DFT results

Compound & Case & Theory & Remark & one-third of the trace of the ¹⁷O hyperfine tensor [MHz] & ¹⁷O HFC tensor principal value of least magnitude [MHz] & Intermediate-magnitude principal component of the oxygen-17 hyperfine interaction [MHz] & Largest-magnitude principal component of the oxygen-17 hyperfine interaction [MHz] \\
\hline
amorphous 1:1:4 indium-gallium-zinc oxide & O atom (neighbours Ga at 1.83 Å (which has 3 O), Ga at 1.88 Å (4 O), Zn at 2.09 Å (4 O); 2.86 Å from the defect) at an O vacancy (charge +1; the missing O was bonded to 1 Ga and 2 Zn; nearest metals Ga at 1.7 Å, Zn at 1.9 Å, Zn at 2.8 Å, Ga at 3.3 Å and Zn at 3.4 Å) & r2SCAN meta-GGA & not checked against measurements; a learned potential made the glass; this form is never the stable one in HSE06 & -36.7 & -19.3 & -19.9 & -70.8 \\
amorphous In-Ga-Zn oxide (In:Ga:Zn = 1:4:1) & O atom (neighbours Ga at 1.81 Å (which has 3 O), Ga at 1.92 Å (6 O), Ga at 1.94 Å (5 O); 3.24 Å from the defect) at an O vacancy (charge +1; the missing O was bonded to 1 In, 2 Ga and 1 Zn; nearest metals Ga at 1.7 Å, Zn at 2.0 Å, Ga at 2.3 Å, In at 2.4 Å and Ga at 3.5 Å) & LAK on r2SCAN geometries & not checked against measurements; a learned potential made the glass; this form is never the stable one in HSE06 & -28.9 & -19.7 & -19.9 & -47.1 \\
amorphous gallium zinc oxide with an atomic Ga:Zn ratio of 1:1 & O atom (neighbours Ga at 1.87 Å (which has 4 O), Ga at 1.96 Å (3 O), Zn at 2.05 Å (4 O), Zn at 2.08 Å (4 O); 2.88 Å from the defect) at an O vacancy (charge +1; the missing O was bonded to 1 Ga and 2 Zn; nearest metals Ga at 1.7 Å, Zn at 2.0 Å, Zn at 2.1 Å, Zn at 2.9 Å and Zn at 3.8 Å) & r2SCAN meta-GGA & not checked against measurements; a learned potential made the glass; this form is never the stable one in HSE06 & -35.6 & -27.5 & -27.6 & -51.8 \\
amorphous Ga2O3 & O atom (neighbours Ga at 1.88 Å (which has 5 O), Ga at 1.89 Å (3 O), Ga at 1.95 Å (6 O); 3.36 Å from the defect) at an O vacancy (charge +1; the missing O was bonded to 2 Ga; nearest metals Ga at 1.9 Å, Ga at 2.9 Å, Ga at 3.1 Å, Ga at 3.4 Å and Ga at 3.5 Å) & r2SCAN meta-GGA & not checked against measurements; a learned potential made the glass; this form is never the stable one in HSE06 & -47.0 & -32.6 & -33.1 & -75.4 \\
amorphous indium zinc oxide with an atomic In:Zn ratio of 1:3 & O atom (neighbours Zn at 1.84 Å (which has 3 O), Zn at 2.00 Å (4 O), Zn at 2.04 Å (4 O), Zn at 2.06 Å (4 O); 2.66 Å from the defect) at an O vacancy holding two H (charge +1; as two H on metals; the missing O was bonded to 4 Zn; nearest metals Zn at 1.7 Å, Zn at 2.0 Å, Zn at 2.5 Å, Zn at 3.2 Å and Zn at 3.5 Å) & LAK on r2SCAN geometries & a learned potential made the glass; the structure isn't a minimum in HSE06; this form is never the stable one in HSE06 & -20.9 & -8.9 & -9.1 & -44.5 \\
amorphous 1:3:6 indium-gallium-zinc oxide & O atom (neighbours Ga at 1.85 Å (which has 4 O), Zn at 1.89 Å (3 O), Zn at 1.99 Å (4 O); 3.27 Å from the defect) at an O vacancy (charge +1; the missing O was bonded to 4 Zn; nearest metals Zn at 1.9 Å, Zn at 2.0 Å, Zn at 2.8 Å, Zn at 2.9 Å and Zn at 3.2 Å) & LAK on r2SCAN geometries & not checked against measurements; a learned potential made the glass; this form is never the stable one in HSE06 & -34.1 & -27.9 & -28.0 & -46.5 \\
amorphous 10:1:1 indium-gallium-zinc oxide & O atom (neighbours In at 2.16 Å (which has 5 O), In at 2.17 Å (4 O), In at 2.20 Å (5 O), In at 2.28 Å (6 O); 2.92 Å from the defect) at an O vacancy (charge +1; the missing O was bonded to 3 In; nearest metals In at 2.0 Å, In at 2.2 Å, In at 2.3 Å, In at 3.1 Å and In at 3.6 Å) & r2SCAN meta-GGA & not checked against measurements; a learned potential made the glass; it may ionize in a larger cell; this form is never the stable one in HSE06 & -59.4 & -50.8 & -50.9 & -76.6 \\
amorphous In-Ga-Zn oxide (In:Ga:Zn = 3:1:1) & O atom (neighbours In at 2.14 Å (which has 5 O), In at 2.22 Å (5 O), In at 2.32 Å (4 O), In at 2.33 Å (6 O); 2.74 Å from the defect) at an O vacancy (charge +1; the missing O was bonded to 1 In and 3 Zn; nearest metals In at 2.1 Å, Zn at 2.2 Å, Zn at 2.5 Å, Zn at 2.7 Å and Zn at 3.3 Å) & LAK on r2SCAN geometries & not checked against measurements; a learned potential made the glass; it may ionize in a larger cell; this form is never the stable one in HSE06 & -113 & -105 & -105 & -129 \\
low-density amorphous InGaZnO4 (4.75 g/cm³) & O atom (neighbours Zn at 1.90 Å (which has 4 O), In at 2.08 Å (4 O), In at 2.15 Å (5 O); 3.02 Å from the defect) at an O vacancy (charge +1; the missing O was bonded to 1 In and 2 Zn; nearest metals In at 1.9 Å, Zn at 2.4 Å, Zn at 2.7 Å, Ga at 3.2 Å and Ga at 3.4 Å) & r2SCAN meta-GGA & not checked against measurements; a learned potential made the glass; this form is never the stable one in HSE06 & -87.0 & -74.0 & -74.0 & -114 \\
amorphous In-Ga-Zn oxide (In:Ga:Zn = 4:1:1) & O atom (neighbours Ga at 1.86 Å (which has 4 O), Zn at 2.14 Å (5 O), In at 2.24 Å (5 O), In at 2.27 Å (5 O); 3.03 Å from the defect) at an O vacancy (charge +1; the missing O was bonded to 3 In; nearest metals In at 1.8 Å, In at 2.3 Å, In at 2.7 Å, In at 3.8 Å and In at 3.9 Å) & r2SCAN meta-GGA & not checked against measurements; a learned potential made the glass; it may ionize in a larger cell; this form is never the stable one in HSE06 & -81.0 & -70.0 & -71.0 & -101 \\
amorphous indium zinc oxide with an atomic In:Zn ratio of 5:1 & O atom (neighbours In at 2.07 Å (which has 3 O), In at 2.16 Å (6 O), In at 2.28 Å (6 O), In at 2.36 Å (6 O); 3.08 Å from the defect) at an O vacancy (charge +1; the missing O was bonded to 3 In; nearest metals In at 1.8 Å, In at 2.0 Å, In at 2.2 Å, In at 3.6 Å and In at 3.6 Å) & r2SCAN meta-GGA & not checked against measurements; a learned potential made the glass; this form is never the stable one in HSE06 & -26.5 & -14.5 & -14.6 & -50.4 \\
amorphous indium zinc oxide with an atomic In:Zn ratio of 1:2 & O atom (neighbours In at 2.08 Å (which has 5 O), In at 2.17 Å (4 O), In at 2.19 Å (5 O); 2.56 Å from the defect) at an O vacancy (charge +1; the missing O was bonded to 2 In and 2 Zn; nearest metals In at 1.7 Å, Zn at 2.2 Å, Zn at 2.5 Å, In at 2.6 Å and Zn at 2.9 Å) & LAK on r2SCAN geometries & not checked against measurements; a learned potential made the glass; it may ionize in a larger cell; this form is never the stable one in HSE06 & -54.9 & -43.6 & -43.8 & -77.3 \\
amorphous 1:2:1 indium-gallium-zinc oxide & O atom (neighbours Ga at 1.84 Å (which has 4 O), Zn at 2.06 Å (4 O), In at 2.25 Å (6 O); 2.88 Å from the defect) at interstitial H (charge 0; as H on metal; nearest metals Zn at 1.6 Å, Ga at 2.6 Å, Zn at 3.2 Å, Ga at 3.4 Å and In at 3.4 Å) & HSE06 on r2SCAN geometries & a learned potential made the glass; the structure isn't a minimum in HSE06; this form is never the stable one in HSE06 & -26.9 & -12.8 & -13.1 & -54.6 \\
amorphous indium zinc oxide with an atomic In:Zn ratio of 1:5 & O atom (neighbours Zn at 1.99 Å (which has 3 O), Zn at 2.12 Å (5 O), Zn at 2.15 Å (4 O), Zn at 2.21 Å (4 O), In at 2.25 Å (6 O); 2.54 Å from the defect) at an O vacancy (charge +1; the missing O was bonded to 4 Zn; nearest metals Zn at 1.8 Å, Zn at 1.9 Å, Zn at 2.0 Å, Zn at 2.5 Å and Zn at 3.2 Å) & HSE06 on r2SCAN geometries & not checked against measurements; a learned potential made the glass; this form is never the stable one in HSE06 & -24.6 & -17.7 & -17.9 & -38.2 \\
amorphous Ga-Zn oxide (Ga:Zn = 5:1) & O atom (neighbours Ga at 1.82 Å (which has 4 O), Ga at 1.87 Å (4 O), Ga at 2.00 Å (4 O); 2.22 Å from the defect) at an O vacancy (charge +1; the missing O was bonded to 2 Ga and 1 Zn; nearest metals Ga at 1.8 Å, Ga at 2.1 Å, Zn at 2.4 Å, Ga at 2.8 Å and Ga at 3.2 Å) & r2SCAN meta-GGA & not checked against measurements; a learned potential made the glass; this form is never the stable one in HSE06 & -103 & -92.0 & -92.0 & -126 \\
amorphous 5:1:3 indium-gallium-zinc oxide & O atom (neighbours In at 2.10 Å (which has 4 O), In at 2.10 Å (5 O), Zn at 2.12 Å (4 O), In at 2.18 Å (5 O); 2.77 Å from the defect) at an O vacancy (charge +1; the missing O was bonded to 4 In; nearest metals In at 1.9 Å, In at 2.1 Å, In at 2.1 Å, In at 2.5 Å and Zn at 3.2 Å) & HSE06 on r2SCAN geometries & not checked against measurements; a learned potential made the glass; the structure isn't a minimum in HSE06; it may ionize in a larger cell; this form is never the stable one in HSE06 & -68.6 & -58.1 & -59.0 & -88.8 \\